[r2SCAN+rVV10] freestanding (011)-oriented ZrO₂ thin film 8 cation layers thick, cut from the ferroelectric orthorhombic Pca2_1 phase, top and bottom surfaces each with 1 adsorbed H₂O per 38 Å² cell, polar direction c (remark: not checked against measurements; it may have no barrier to the lower form; only metastable): relaxation of the metal-layer spacing d_1,2 compared with the bulk crystal (first layer on the positive side of the polarization) = -18.7 %, relaxation of the metal-layer spacing d_2,3 compared with the bulk crystal (first layer on the positive side of the polarization) = 11.1 %, relaxation of the metal-layer spacing d_3,4 compared with the bulk crystal (first layer on the positive side of the polarization) = -3.7 %, relaxation of the metal-layer spacing d_4,5 compared with the bulk crystal (first layer on the positive side of the polarization) = 5.6 %, relaxation of the metal-layer spacing d_5,6 compared with the bulk crystal (first layer on the positive side of the polarization) = -5.2 %, relaxation of the metal-layer spacing d_6,7 compared with the bulk crystal (first layer on the positive side of the polarization) = 7.6 %
[r2SCAN+rVV10] freestanding (100)-oriented Hf₀.₅Zr₀.₅O₂ thin film 8 cation layers thick, cut from the ferroelectric orthorhombic Pca2_1 phase, polar axis ∥ c, alternating Hf/Zr planes, relaxed in-plane cell, as-cut areas, clean, +/− faces from as-cut P (remark: this method missed its lab check; the film left that phase as it relaxed, and what it became depends on the search): relaxation of the metal-layer spacing d_1,2 compared with the bulk crystal (first layer on the positive side of the polarization) = -6.2 %, relaxation of the metal-layer spacing d_2,3 compared with the bulk crystal (first layer on the positive side of the polarization) = 4.2 %, relaxation of the metal-layer spacing d_3,4 compared with the bulk crystal (first layer on the positive side of the polarization) = -6.8 %, relaxation of the metal-layer spacing d_4,5 compared with the bulk crystal (first layer on the positive side of the polarization) = 3.8 %, relaxation of the metal-layer spacing d_5,6 compared with the bulk crystal (first layer on the positive side of the polarization) = -6.8 %, relaxation of the metal-layer spacing d_6,7 compared with the bulk crystal (first layer on the positive side of the polarization) = 4.2 %
[r2SCAN+rVV10] substrate-free HfO₂ film 3 cation layers thick, cut parallel to the (111) plane of the non-polar Pbcn crystal, bare slab, Miller indices for a 4.9 × 5.7 × 5.2 Å cell (remark: this method missed its lab check; it may have no barrier to the lower form; only metastable): percentage change from bulk in the separation of cation layers 1 and 2 (labelled from the surface inwards, mean of upper and lower faces) = -0.3 %